| crystal | symmetry | case | method | remark | result |
|---|---|---|---|---|---|
| P diffusion along the coincidence interface between Ru (0001) and the Ti-terminated (111) face of TiN | - | matched at 16:13 surface cells, rotated by 13.9°, TiN strained by 0.3% and 0.3% | DFT-r2SCAN | this method missed its lab check; an idealized interface | segregation energy, E_seg, with respect to the most stable bulk site in Ru (negative for attraction) -1.39 eV |
| FeSi-type RuSi | P213 | interstitial Pt, with the pure elements as reservoirs | rev-vdW-DF2 with HSE06 band edges | an unsure finite-size correction; a lower state may be missing; not checked against measurements | formation energy (EF = Eg/2) 5.29 eV; stable charge state q at midgap EF 0.00 e |
| acetic acid adsorbed on fluorinated wurtzite ZnO(0001), with 5.6 bridging F per nm² | - | coverage 0.92 per nm², reacted: split into C2H3O2 (on Zn) and H (on F), 1 O-H bond opened | HSE06-D3//r²SCAN+rVV10 | not checked against measurements; the slab has an unscreened polarization field; other products may be lower | adsorption energy of the reacted state relative to the gas-phase molecule (negative if exothermic) -1.82 eV |
| zinc-blende indium(III) antimonide | No. 216 | lithium replacing indium | r²SCAN+rVV10 with HSE06 band edges | a further charge may be stable; this method missed its lab check | highest stable charge state 0.00 e; lowest thermodynamically stable charge state -2 e |